Calculated properties

Within DD-RSH-CAM, molybdenum at an interstitial site (Mo_{i}) in BiSbTe3 in P2/m (alloy with an ordered atomic arrangement) (remark: this charge state isn't settled) is found to have a Mo–Te nearest-neighbour bond length for charge +3 of 2.81 Å and a Mo–Te nearest-neighbour bond length for charge +2 of 2.86 Å.
Mo on Cd's site in Mg3CdTe4 in P-43m (an ordered alloy) was studied in DD-RSH-CAM, where its Mo–Te nearest-neighbour bond length for charge +1 equals 2.71 Å, its displacement of Mo from the lattice site in charge state +1 equals 0.15 Å, its Mo–Te nearest-neighbour bond length for charge 0 equals 2.80 Å and its displacement of Mo from the lattice site in charge state 0 equals 0.11 Å.